DFT results

InAl₈(001) (I4/mmm), 6.0-Å-thick slab / r²SCAN+SOC (remark: doubtful) / N(E) within ~0.2 eV of EF: 0.483 states/eV per atom
CdHg3Se2Te2 (R3m), (11-20) surface, 11.2 Å film / HSE12 (remark: doubtful: it includes the strain energy of another functional's geometry) / surface energy: 0.16 J/m^2
Ti₂AlO₅(001) (Cmcm), 14.5-Å-thick slab / DFT (LDA) / work function φ: 3.24 eV
BaBi₂O₆ (P3̄1m), Se_O defect, 1-in-18 replacement / DFT (r2SCAN) / substitution energy E_sub: 2.05 eV